Computed values

La₅Si₂Te (Fmmm, #69), neutral lanthanum vacancy (3-fold site), pure-element reservoirs, 32-atom supercell | DFT (r2SCAN) (remark: doubtful: this method may have relaxed the cell to another structure than the given one) | formation energy: 1.5 eV